| crystal | symmetry | functional | Debye-averaged speed of sound [km s⁻¹] | maximum speed of sound in any direction [km s⁻¹] | slowest speed of sound in any crystal direction [km s⁻¹] | Z_ac (polycrystalline) [MRayl] | κ_min (Cahill, 300 K) [W/m-K] |
|---|---|---|---|---|---|---|---|
| Lu2O2(O2) | C2/m | r2SCAN | 3.18 | 6.19 | 2.27 | 51.3 | 1.03 |
| chalcopyrite magnesium germanium diarsenide | - | r2SCAN | 2.93 | 5.20 | 2.03 | 20.3 | 0.62 |